compound	symmetry	system	theory	remark	E_surf [J m⁻²]
In4GaP2As3	C2	(100) surface, 18.7 Å film	PET-MAD-S 1.6 (machine-learned potential)	-	0.96
Sc3Rh2In3	P-62m	(10-10) surface, 12.8 Å film	HISS	doubtful: it includes the strain energy of another functional's geometry	1.56